Computed values

Q: What does BEEF-vdW give for a neutral Sn vacancy in Ag2SnGeTe4 (space group Fmm2) (32-atom cell, from the pure elements) (remark: doubtful: it includes the strain energy of another functional's geometry)?
A: The E_f is 0.66 eV.

Task: estimate the HSE06 hybrid DFT result for the point defect N_i^{0} in orthorhombic Ag14GaGe (space group Amm2, No. 38) (32-atom cell, from the pure elements) (remark: doubtful: it includes the strain energy of another functional's geometry).
Answer: E_f 2.39 eV

Task: estimate the optB88-vdW result for the point defect H_i^{0} in monoclinic Ca3Mg2Ag (space group C2/m, No. 12) (36-atom cell, from the pure elements) (remark: doubtful: it includes the strain energy of another functional's geometry).
Answer: E_f -0.47 eV

Task: estimate the r2SCAN meta-GGA result for the point defect Vac_Ir^{0} in monoclinic IrInO4 (space group P2/c, No. 13) (24-atom cell, from the pure elements) (remark: doubtful).
Answer: E_f 6.62 eV

Q: What does rVV10 give for the point defect Vac_In^{0} (site 4 of 7) in triclinic In7GaSe6S2 (space group P1, No. 1) (32-atom cell, from the pure elements)?
A: The E_f is 2.17 eV.

Task: estimate the DFT-LDA result for the point defect Vac_Sn^{0} (site 1 of 4) in monoclinic Sn4GeSi9 (space group Cm, No. 8) (42-atom cell, from the pure elements) (remark: doubtful: it includes the strain energy of another functional's geometry).
Answer: E_f -0.14 eV

Task: estimate the DFT (PBEsol) result for the point defect Ar_i^{0} in orthorhombic Rh2Cd5 (space group Pbam, No. 55) (28-atom cell, Rh-rich).
Answer: E_f 4.08 eV

Task: estimate the r2SCAN meta-GGA result for the point defect Vac_Mg^{0} (site 2 of 2) in orthorhombic Mg3La4 (space group Cmmm, No. 65) (28-atom cell, Mg-rich).
Answer: E_f 0.96 eV

Task: estimate the PET-OMAD-S (machine-learned potential) result for the point defect Vac_Sc^{0} (next to 8 Mg and 4 Sc) in tetragonal Mg3Sc4Hf (space group P4/mmm, No. 123) (32-atom cell, from the pure elements).
Answer: E_f 1.41 eV

Q: What does BLYP give for the point defect Vac_Ga^{0} in monoclinic Sc2GaAlN4 (space group C2/m, No. 12) (32-atom cell, from the pure elements) (remark: doubtful: it includes the strain energy of another functional's geometry)?
A: The E_f is 4.33 eV.

Q: What does r²SCAN+SOC give for the point defect Vac_Ta^{0} in monoclinic Ta2PdSe6 (space group C2/m, No. 12) (27-atom cell, from the pure elements) (remark: doubtful: it includes the strain energy of another functional's geometry)?
A: The E_f is 5.45 eV.

Q: What does DFT-LDA give for a neutral In vacancy (site 1 of 2) in ScInN2 (space group Pmmm) (24-atom cell, from the pure elements) (remark: doubtful: it includes the strain energy of another functional's geometry)?
A: The E_f is 4.81 eV.

Task: estimate the r2SCAN meta-GGA result for a neutral Zr vacancy in ZrNi2Cu (space group I4/mmm) (32-atom cell, from the pure elements).
Answer: E_f 3.51 eV

Task: estimate the HSE06 hybrid DFT result for the point defect Vac_Pb^{0} (next to 2 Se and 4 Te) in triclinic Pb6SSe2Te3 (space group P1, No. 1) (24-atom cell, from the pure elements) (remark: doubtful: it includes the strain energy of another functional's geometry).
Answer: E_f 2.03 eV

Q: What does DFT (PBEsol) give for the point defect Vac_Ru^{0} in rhombohedral SrRuO3 (space group R-3c, No. 167) (30-atom cell, from the pure elements) (remark: doubtful)?
A: The E_f is 1.42 eV.

Q: What does SevenNet-l3i5 (machine-learned potential) give for the point defect Vac_Ni^{0} (next to 10 Ni and 2 Sb) in tetragonal Ni8Sb (space group I4/mmm, No. 139) (27-atom cell, Ni-rich)?
A: The E_f is 0.64 eV.